Simulation summary

According to DFT (PBEsol), Au2ZnGa3 (space group No. 115) has a near-Fermi-level density of states (DOS, window half-width ≈ 0.4 eV) of 0.336 states/eV per atom.